Computed values

formula; space group; system; method; remark; result
Zr3In; P63/mmc; -; hybrid DFT (HSE06); without LO-TO splitting; highest phonon wavenumber at q = 0 (without LO–TO splitting) 208 cm-1
2H-S2Ta; -; +3% biaxial strain in the (0001) plane; HSEsol; -; calculated band gap E_g 0.00 eV
ordered MgSn0.5Si0.5N2; I-42m; -1.5% uniaxial strain along [100]; DFT (r2SCAN); without LO-TO splitting; highest phonon wavenumber at q = 0 (without LO–TO splitting) 784 cm-1
I4Li2Sr; C2/m; -; DFT (r2SCAN); -; "length of lattice vector a 15.11 Å; lattice constant b 4.802 Å; c-axis lattice parameter 7.834 Å; volumetric mass density 3.649 g cm⁻³; ⟨d_NN⟩ 2.833 Å; ∠(a, c) of the conventional cell 102.8 °"
S5SeSn2Zr; P3m1; -0.8% biaxial strain in the (0001) plane; PET-OMat-S+D3(BJ) (machine-learned potential); -; atomic volume 22.6 Å³/atom
CrB-type SiZr; -; -; LAK; -; DOS near E_F (about ±0.2 eV) 0.266 states/eV per atom
Au3TaTe4; P-43m; -; PET-OMat-S (machine-learned potential); -; "lowest optical-branch frequency at the BZ center (negative for an imaginary mode) 33.02 cm-1; isotropic average of the lattice thermal conductivity tensor at 300 K 1.073 W m-1 K-1; directionally averaged lattice thermal conductivity at 300 K without isotope scattering 1.074 W m-1 K-1"
ordered Ga0.6In0.4Bi; I-4m2; +0.8% biaxial strain in the (100) plane; PET-OMat-S (machine-learned potential); without LO-TO splitting; highest phonon wavenumber at q = 0 (without LO–TO splitting) 168 cm-1
CdPbSe4Sn2; C2/m; -1.5% biaxial strain in the (010) plane; DFT (PBEsol); -; lowest optical-branch frequency at the BZ center (negative for an imaginary mode) 50.80 cm-1
WN2; P-6m2; -; DFT (r2SCAN); -; static dielectric constant κ 13.3
CsGe2KPd; P-6m2; -1% biaxial strain in the (10-10) plane; SOGGA; without LO-TO splitting; highest phonon wavenumber at q = 0 (without LO–TO splitting) 411 cm-1
CaAg2SiSe3S; P1; -; MACE-MPA-0 (machine-learned potential); -; formation energy from the elements -0.72 eV atom⁻¹
Te5Se3O16; Pm; -; r2SCAN+D4; doubtful; directionally averaged hole effective mass (harmonic mean) 1.212 m_e
AlGa2NP2; I-4m2; -2.4% biaxial strain in the (001) plane; rSCAN; -; calculated lowest direct band-gap energy E_dir 0.798 eV
MgPdSi2Sr; I-4m2; -; DFT (r2SCAN); -; resistivity ρ at 300 K 16.2 μΩ·cm
Cl2Cs2F2Pb; I4/mmm; -; DFT (PBEsol); -; Debye temperature from elastic wave velocities 163.8 K
MoS2Se6TiW2; Pmm2; -; vdW-DF-cx; -; DOS near E_F (about ±0.4 eV) 0.358 states/eV per atom
Cu2HfSTe2; C2/m; -; PET-OMat-S (machine-learned potential); -; formation energy from the elements -0.62 eV atom⁻¹
Hf2NZn; R-3m; -; DFT (r2SCAN); -; atomic volume 15.4 Å³/atom
In2Mg2O5; R3m; -; DFT (PBEsol); -; "shear modulus (VRH average) 45.28 GPa; E_VRH 122.2 GPa; C11 211.6 GPa; C12 142.1 GPa; C13 81.85 GPa"
Ca2Pt3Sb; R-3m; -; r2SCAN+D3(BJ); -; formation energy from the elements -0.99 eV atom⁻¹
Hf3BC3; P4/mmm; -; MS-B86bl; -; DOS near E_F (about ±0.2 eV) 0.170 states/eV per atom
Ga3NiPt2Ti3; P-62m; -; hybrid DFT (HSE06); doubtful: it includes the strain energy of another functional's geometry; formation energy from the elements -0.85 eV atom⁻¹
Au2InO6Sc; P2/m; -; SevenNet-0 (machine-learned potential); without LO-TO splitting; highest phonon wavenumber at q = 0 (without LO–TO splitting) 704 cm-1